Calculated properties

Crystal & System & Theory & Remark & Result \\
\hline
amorphous SiO2 with 4.1 OH per nm² & Mo(C6H6)2 adsorbed on a full inhibitor layer of (dimethylamino)trimethylsilane (bound by SiMe3(NMe2) + H* → SiC3H9* + C2H7N; 2.8 per nm²), less one molecule per cell,, 1.45 nm² cell, gas at 10 Pa & transition-state theory on optB88-vdW//r2SCAN+rVV10 & not checked against measurements; a structure isn't fully relaxed; one patch of a glass that a learned potential made; the slab has a lower form; with estimated vibrations & log10(θ) at adsorption-desorption equilibrium for the intact molecule, 250 °C, reactions ignored -4.4 \\
bare W(110) & tetraisopropoxohafnium adsorbed on a full inhibitor layer of acetic acid (bound by AcOH → C2H3O2* + ½ H2; 7.4 per nm²), less one molecule per cell,, 1.48 nm² cell, gas at 10 Pa & transition-state theory on optB88-vdW//r2SCAN+rVV10 & not checked against measurements; with estimated vibrations & log10(θ) at adsorption-desorption equilibrium for the intact molecule, 250 °C, reactions ignored -7.1 \\
a-Al2O3 with an OH site density of 7.2 sites/nm² & MoO2Cl2 adsorbed on a full inhibitor layer of methanesulfonic acid (bound by MeSO3H + OH* → CH3SO3* + H2O; 3.6 per nm²), 1.11 nm² periodic slab, gas held at 10 Pa & transition-state theory on r2SCAN+rVV10 & not checked against measurements; one patch of a glass that a learned potential made; the slab has a lower form; with estimated vibrations & log10(θ) at adsorption-desorption equilibrium for the intact molecule, 400 °C, reactions ignored -7.2 \\
amorphous Si3N4 film surface with NH2 and NH site densities of 4.3 and 4.3 nm⁻², respectively & SiH3(NSi2H6) adsorbed, 1.16 nm² periodic slab, gas held at 10 Pa & transition-state theory on rev-vdW-DF2//r2SCAN+rVV10 & not checked against measurements; one patch of a glass that a learned potential made; the slab has a lower form & log10(θ) at adsorption-desorption equilibrium for the intact molecule, 250 °C, reactions ignored -8.1 \\
bare ruthenium(0001) & tetrakis(dimethylamido)hafnium adsorbed on a full inhibitor layer of benzenethiol (bound by PhSH → C6H5* + S* + ½ H2; 1.9 per nm²), less one molecule per cell,, 1.57 nm² periodic slab, gas held at 10 Pa & transition-state theory on optB88-vdW//r2SCAN+rVV10 & not checked against measurements; with estimated vibrations & log10(θ) at adsorption-desorption equilibrium for the intact molecule, 250 °C, reactions ignored -4.1 \\
hydroxylated monoclinic ZrO2 (-111) surface with a bridging OH density of 4.5 nm⁻² & Mo(C6H6)2 adsorbed, 1.33 nm² periodic slab, gas held at 10 Pa & transition-state theory on optB88-vdW//r2SCAN+rVV10 & not checked against measurements; a structure isn't fully relaxed & log10(θ) at adsorption-desorption equilibrium for the intact molecule, 250 °C, reactions ignored -4.2 \\
Si(100)-(2×1) with H-Si-Si-H surface dimers (one H per dimer atom) & tetrakis(dimethylamido)hafnium adsorbed on a full inhibitor layer of butylphosphonic acid (bound by BuPO3H2 + H* → PC4H10O3* + H2; 5.1 per nm²), 1.18 nm² periodic slab, gas held at 10 Pa & transition-state theory on rev-vdW-DF2//r2SCAN+rVV10 & not checked against measurements; with estimated vibrations & log10(θ) at adsorption-desorption equilibrium for the intact molecule, 250 °C, reactions ignored -9.1 \\
amorphous Ta2O5 with 4.7 OH per nm² & (cyclopentadienyl)trimethoxohafnium adsorbed, 1.27 nm² cell, gas at 10 Pa & transition-state theory on rev-vdW-DF2//r2SCAN+rVV10 & not checked against measurements; includes a rearrangement of the surface; one patch of a glass that a learned potential made; the slab has a lower form & log10(θ) at adsorption-desorption equilibrium for the intact molecule, 250 °C, reactions ignored -4.3 \\
bare Mo(110) & triethylaluminium adsorbed on a full inhibitor layer of butanethiol (bound by BuSH → C4H9S* + ½ H2; 5.9 per nm²), less one molecule per cell,, 1.54 nm² cell, gas at 10 Pa & transition-state theory on rev-vdW-DF2//r2SCAN+rVV10 & not checked against measurements; with estimated vibrations & log10(θ) at adsorption-desorption equilibrium for the intact molecule, 250 °C, reactions ignored -9.2 \\
TiN (100), bare & CF3C2H4SH adsorbed, 1.16 nm² periodic slab, gas held at 10 Pa & transition-state theory on rev-vdW-DF2//r2SCAN+rVV10 & not checked against measurements & log10(θ) at adsorption-desorption equilibrium for the intact molecule, 250 °C, reactions ignored -6.5 \\
a-HfO2 with an OH site density of 6.7 sites/nm² & tetrakis(dimethylamido)hafnium adsorbed on a full inhibitor layer of (dimethylamino)trimethylsilane (bound by SiMe3(NMe2) + H* → SiC3H9* + C2H7N; 2.5 per nm²), less one molecule per cell,, 1.19 nm² periodic slab, gas held at 10 Pa & transition-state theory on optB88-vdW//r2SCAN+rVV10 & not checked against measurements; one patch of a glass that a learned potential made; with estimated vibrations & log10(θ) at adsorption-desorption equilibrium for the intact molecule, 250 °C, reactions ignored -3.3 \\
bare copper(111) & HfCl4 adsorbed on a full inhibitor layer of pyrrole (bound by pyrrole → C4H4N* + ½ H2; 4.0 per nm²), 1.48 nm² periodic slab, gas held at 10 Pa & transition-state theory on r2SCAN+rVV10 & not checked against measurements; the inhibitors move aside, over an unknown barrier; with estimated vibrations & log10(θ) at adsorption-desorption equilibrium for the intact molecule, 250 °C, reactions ignored -1.7 \\
bare C54 TiSi2(001) surface & HfCl4 adsorbed on a full inhibitor layer of pyridine (bound by pyridine → C5H4N* + H*; 3.8 per nm²), less one molecule per cell,, 1.57 nm² periodic slab, gas held at 10 Pa & transition-state theory on optB88-vdW//r2SCAN+rVV10 & not checked against measurements; the slab has a lower form; with estimated vibrations & log10(θ) at adsorption-desorption equilibrium for the intact molecule, 250 °C, reactions ignored -4.7 \\
a-TiO2 with an OH site density of 4.1 sites/nm² & MoO2Cl2 adsorbed on a full inhibitor layer of bis(dimethylamino)dimethylsilane (bound by SiMe2(NMe2)2 + H* → SiC4H12N* + C2H7N; 2.0 per nm²), less one molecule per cell,, 1.46 nm² periodic slab, gas held at 10 Pa & transition-state theory on optB88-vdW//r2SCAN+rVV10 & not checked against measurements; one patch of a glass that a learned potential made; with estimated vibrations & log10(θ) at adsorption-desorption equilibrium for the intact molecule, 400 °C, reactions ignored -5.5 \\